Computed values

| Compound | Case | Functional | Remark | Isotropic ¹³C hyperfine coupling a [MHz] | Axial ¹³C hyperfine coupling b (A∥ = a + 2b) [MHz] | Net spin on the atom (in its Voronoi cell) [electrons] | Net s spin on the atom (in its PAW sphere) [electrons] | Net p spin on the atom (in its PAW sphere) [electrons] |
|---|---|---|---|---|---|---|---|---|
| zinc-blende SiC | Si vacancy, 3C polytype, charge +1, spin 1/2, about C2v symmetry, nucleus: C with 4 Si at 1.89 to 1.90 Å, 2.94 Å from the atom with the most spin, mean of 4 alike | HSE06 hybrid DFT | a lower, rearranged state exists; the state is in doubt; may be spin-contaminated | 15.3 | 3.89 | 0.036 | 0.003 | 0.020 |